DFT results

Rb2HgF4 in P4/mmm | HSE | theoretical min. direct gap 4.28 eV
Tl2WSe4 in Pnma | r2SCAN+rVV10 | ΔEf -0.4 eV/atom
SrLaCuO4 in I4mm | r²SCAN | V/N 13 A^3/atom
Ga₃Ni₅Ge₂ in Cmcm, no. 63 | r²SCAN | mass density 8.42 g/cm^3 | energy relative to competing phases 3 meV/atom | crystal binding energy relative to isolated atoms 4.30 eV/atom | DOS(EF) 0.36 per eV per atom
MgLa₃N in Pm3̄m, no. 221 | r²SCAN | modulus of rigidity (G) 35 GPa | Young's modulus E 88 GPa
BiAgSBr₂ in Cmcm, no. 63 | r2SCAN+rVV10 | total magnetic moment per atom 0.0 μB/atom
V₂CrO₄ in I4₁/amd, no. 141 | r²SCAN | V/N 10 A^3/atom
VMgICl₃ in C2/m, no. 12 | r2SCAN+U | largest site-resolved magnetic moment 2.50 Bohr magnetons | saturation magnetization 0.00 T | lowest energy among non-FM spin configurations, referenced to FM -18 meV per magnetic atom
VBaLiO₄ in I4̄, no. 82 | HSE | theoretical min. direct gap 5.65 eV
Mn₃Li₆O₂F₈ in P4̄m2, no. 115 | r2SCAN+U | theoretical VBM–CBM gap 2.5 eV
Sn₇Pd₃Sb₂ in P3m1, no. 156, nonmagnetic calculation | r²SCAN | compression modulus 72 GPa
BiTa₂ in P3̄m1, no. 164 | r2SCAN+rVV10 | total magnetic moment per atom 0.0 μB/atom